{"formula": "one Ag atom adsorbed on the Rh(111) slab with an applied equibiaxial tensile strain of 3%", "xc": "r2SCAN+rVV10", "remark": "this method missed its lab check on metal adatoms; the slab's magnetism may be an artefact", "ΔE_ads from the free atom (negative = exothermic) [eV]": -2.859}
{"formula": "individual manganese atom adsorbed on the (0001) surface of titanium under an equibiaxial compressive strain of 3%", "xc": "PBEsol", "remark": "the same calculation in r2SCAN+rVV10 missed its lab check on metal adatoms; the adatom is metastable, as it's lower once it enters or rearranges the surface; probably depends on the cell's size; the program warned about an electronic state; functionals disagree on its spin; the clean slab's structure differs between functionals", "ΔE_ads from the free atom (negative = exothermic) [eV]": -3.870}
{"formula": "one Mn atom adsorbed on the Ni(111) slab with an applied equibiaxial tensile strain of 1.5%", "xc": "RPBE", "remark": "the same calculation in r2SCAN+rVV10 missed its lab check on metal adatoms", "ΔE_ads from the free atom (negative = exothermic) [eV]": -2.904}
{"formula": "single P atom adsorbed on Mo(100)", "xc": "r2SCAN+rVV10", "remark": "not checked against measurements; the slab's magnetism may be an artefact", "ΔE_ads from the free atom (negative = exothermic) [eV]": -7.013}
{"formula": "Hf_1 on monolayer WS2", "xc": "r2SCAN+rVV10", "remark": "this method missed its lab check on metal adatoms; the adatom is metastable, as it's lower once it enters or rearranges the surface; functionals disagree on its spin", "ΔE_ads from the free atom (negative = exothermic) [eV]": -2.166}
{"formula": "one Mo atom adsorbed on the Au(111) slab with an applied equibiaxial tensile strain of 3%", "xc": "PBEsol", "remark": "the same calculation in r2SCAN+rVV10 missed its lab check on metal adatoms; the adatom is only metastable, as it can enter the surface; the adatom is metastable, as it's lower once it enters or rearranges the surface; functionals disagree on its spin", "ΔE_ads from the free atom (negative = exothermic) [eV]": -3.110}
{"formula": "a single Ag adatom on Al(111) under 1.5% of biaxial compression", "xc": "r2SCAN+rVV10", "remark": "this method missed its lab check on metal adatoms", "ΔE_ads from the free atom (negative = exothermic) [eV]": -2.367}
{"formula": "single Ge adatom on clean α-Al2O3(0001)", "xc": "HSE06+D3(BJ)//r2SCAN+rVV10", "remark": "not checked against measurements", "ΔE_ads from the free atom (negative = exothermic) [eV]": -1.995}